Calculated properties

HSE06 at r²SCAN's lattice run on sinoite (Si2N2O), P_Si-P_Si complex, C1-symmetric defect with net charge 0 finished: bond length P-N (the shortest at the defect) = 1.532 Å